Q: What does AM05 give for RbNaAg4Au2S4 (C2/m) (remark: doubtful: it includes the strain energy of another functional's geometry)?
A: The formation energy is -0.33 eV per atom.

Task: estimate the r2SCAN+rVV10 result for TiVMoCo (Imm2).
Answer: mean density of states in a window of roughly ±0.4 eV centred on E_F 0.718 states/eV per atom

Task: estimate the GGA-PBEsol result for Na2TaNbO6 (Imm2).
Answer: formation energy -2.61 eV per atom

Q: What does MS2 give for Cu5NiSn2 (I4/mmm)?
A: The mean density of states in a window of roughly ±0.4 eV centred on E_F is 0.365 states/eV per atom.

Task: estimate the GGA-PBEsol result for NbRu2Pt (P4/mmm).
Answer: formation energy -0.41 eV per atom

Task: estimate the HSE result for TaAl5 (Cm).
Answer: computed bandgap energy 0.00 eV

Task: estimate the SevenNet-l3i5+D3(BJ) (machine-learned potential) result for MgCdZnSe3 (R3m) (on the lattice of MgCdZnS3) (remark: without LO-TO splitting).
Answer: highest phonon wavenumber at q = 0 (without LO–TO splitting) 354 cm⁻¹

Q: What does r2SCAN+D3(BJ)-ATM give for As3PS6 (P21)?
A: The E_mix (ref. As2S3 and P2S3, both P21/c) is -1.132 meV/atom.

Task: estimate the GGA-PBEsol result for MgAg2HfTe4 (I-42m).
Answer: V/N 32.3 Å³ per atom

Task: estimate the HSE result for Zr2WAu (Fm-3m).
Answer: lowest optical-branch frequency at the BZ center (negative for an imaginary mode) 117.3 cm⁻¹

Q: What does r²SCAN give for Cs2K2H3Br (Pmmm)?
A: The density ρ is 2.632 g cm⁻³, the average nearest-neighbour interatomic distance is 3.096 Å, the unit-cell parameter a is 4.540 Å, the cell length b is 6.356 Å, the c-axis length is 9.335 Å and the mean Cs–neighbor distance (6 nearest neighbors) is 3.236 Å.

Q: What does HSE03 give for BaPt2Li4 (I4/mmm) (remark: without LO-TO splitting)?
A: The highest phonon wavenumber at q = 0 (without LO–TO splitting) is 424 cm⁻¹.

Q: What does optB86b-vdW give for CdNbAu2 (P4/mmm) (remark: without LO-TO splitting)?
A: The highest phonon wavenumber at q = 0 (without LO–TO splitting) is 190 cm⁻¹.

Task: estimate the HISS+SOC result for KNaCd2BiAs (Imm2).
Answer: E_mix (ref. KNaCd2Bi2 and KNaCd2As2, both P4mm) 17.97 meV/atom

Q: What does WC give for AuAgIn (P4/nmm)?
A: The mean density of states in a window of roughly ±0.2 eV centred on E_F is 0.341 states/eV per atom.

Q: What does TASK give for HgZn3Te4 (P3m1)?
A: The electron band mass is 0.12 m₀.